## ordered Sc$_{0.6}$In$_{0.4}$N (I4/mmm, no. 139)
PET-OMat-S (machine-learned potential) results
mean atomic volume: 12.1 Å^3/atom

## SbNbTe$_{4}$ (P$\bar{6}$m2, no. 187)
LDA results
D(E) averaged from about 0.2 eV below to about 0.2 eV above E$_{F}$: 0.760 states/eV per atom

## WMo$_{2}$N$_{3}$ (P$\bar{6}$m2, no. 187)
MACE-MPA-0 (machine-learned potential) results
compression modulus: 438 GPa

## TiMoN$_{2}$ (P3m1, no. 156)
r2SCAN results
remark: doubtful: it includes the strain energy of another functional's geometry
E$_{f}$: -1.09 eV atom⁻¹